DFT results

With MACE-MPA-0 (machine-learned potential), we obtain for InAlBi2 (Pmmn) (remark: without LO-TO splitting) a maximum zone-center phonon frequency (no LO-TO splitting) of 180 1/cm.
With PET-MAD-S 1.6 (machine-learned potential), we obtain for CsRbLi4I6 (C2/m) (remark: without LO-TO splitting) a maximum zone-center phonon frequency (no LO-TO splitting) of 294 1/cm.
Calculations on SnZn3Se2Te2 (Amm2) with r²SCAN (remark: without LO-TO splitting) yield a maximum zone-center phonon frequency (no LO-TO splitting) of 216 1/cm.
With N12, we obtain for NiGaSn (F-43m) (remark: without LO-TO splitting) a maximum zone-center phonon frequency (no LO-TO splitting) of 203 1/cm.